DFT results

* Mg2Ni2H3 (space group Cmmm): GGA-PBEsol net magnetization 0.00 μB per atom
* Al6Sb4Te3 (space group Cc): r2SCAN+rVV10 net magnetization 0.00 μB per atom
* HfZnGa2 (space group I4/mmm): GGA-PBEsol net magnetization 0.00 μB per atom
* FeSbO4 (space group I41md): HSE06 hybrid DFT net magnetization 0.00 μB per atom
* Be2Mn3O8 (space group R-3m): r2SCAN+U net magnetization 0.00 μB per atom
* AgAlGeTe4 (space group I-4): HSE06+D3 net magnetization 0.00 μB per atom
* ZnMnS2 (space group P-4m2): r2SCAN meta-GGA net magnetization 0.00 μB per atom
* PbCd(BO3)2 (space group R-3): r2SCAN+rVV10 net magnetization 0.00 μB per atom
* KMg3GeAs (space group P4/nmm): r2SCAN meta-GGA net magnetization 0.00 μB per atom
* Sc2Ni20ZnB6 (space group Fm-3m): r2SCAN meta-GGA net magnetization 0.00 μB per atom
* HfTi3Sn6O20 (space group Cmmm): r2SCAN meta-GGA net magnetization 0.00 μB per atom
* In4O (space group P-3m1): r2SCAN meta-GGA net magnetization 0.00 μB per atom
* HfNb6Mo5 (space group P4/mmm): GGA-PBEsol net magnetization 0.00 μB per atom
* In7SnO12 (space group Pa-3): r2SCAN meta-GGA net magnetization 0.00 μB per atom
* ScZr4Os5 (space group P4/m): r2SCAN meta-GGA net magnetization 0.00 μB per atom
* La2Rh5PdB4 (space group Pmmm): r2SCAN meta-GGA net magnetization 0.00 μB per atom
* TiFeRuSi (space group F-43m): r2SCAN meta-GGA net magnetization 0.00 μB per atom
* Li5Cu3Hf2Ti2O12 (space group C2): r2SCAN meta-GGA net magnetization 0.00 μB per atom
* Sc3Rh4Al (space group P4/mmm): GGA-PBEsol net magnetization 0.00 μB per atom
* Ag2CdGeTeS3 (space group Pmn2_1): r2SCAN meta-GGA net magnetization 0.00 μB per atom
* Zn3NiO4 (space group Cm): r2SCAN+U (remark: the magnetic order is undecided) net magnetization 0.00 μB per atom
* Y6Al2O (space group Fm-3m): GGA-PBEsol net magnetization 0.00 μB per atom
* Sc3Si5 (space group Fdd2): r2SCAN meta-GGA net magnetization 0.00 μB per atom
* Hf4ZrAl3C7 (space group P63/mmc): r2SCAN meta-GGA net magnetization 0.00 μB per atom
* AlSiHSe (space group P-3m1): r2SCAN+rVV10 net magnetization 0.00 μB per atom
* RbMo2O4 (space group P1): r2SCAN meta-GGA net magnetization 0.00 μB per atom
* Mo2I (space group P-3m1): r2SCAN meta-GGA net magnetization 0.00 μB per atom
* Pt4Te3Se (space group R3m): r2SCAN+D4 net magnetization 0.00 μB per atom
* SO2Cl2 (space group Fdd2): optB86b-vdW net magnetization 0.00 μB per atom
* AgAuHg (space group P3m1): r2SCAN+rVV10 net magnetization 0.00 μB per atom
* V4CP3 (space group P6_3/mmc): r2SCAN meta-GGA net magnetization 0.00 μB per atom
* MgPdCu2H4 (space group I-42m): HSE06 hybrid DFT net magnetization 0.00 μB per atom